Computed values

gaseous Pt(OH)(dmap)⁻ (doublet, anion of: (1-dimethylamino-2-propoxo)(hydroxo)platinum) was studied in ωB97X-D3(BJ), where its q_Hirshfeld(Pt) equals -0.02 e, its hydroxo ligand Hirshfeld charge q(OH) equals -0.45 e, its Hirshfeld charge on the 1-dimethylamino-2-propoxo ligand equals -0.53 e, its Hirshfeld spin on Pt equals 0.84, its Hirshfeld ρ_s(OH ligand) equals 0.02 and its Hirshfeld spin population on the 1-dimethylamino-2-propoxo ligand equals 0.14.